Simulation summary

According to r2SCAN+rVV10, SiH2I2 adsorbed on a full inhibitor layer of aniline (bound by aniline → C6H6N* + ½ H2; 2.0 per nm²) on clean W(110) surface (1.48 nm² supercell) has a closest approach of the molecule's I to any surface W atom of 2.78 Å, a closest approach of the molecule's Si to any surface W atom of 2.53 Å, a height of the precursor Si atom above the topmost heavy atom of the undisturbed layer of -0.3 Å and a q_Bader of the adsorbed molecule of -1.10 e.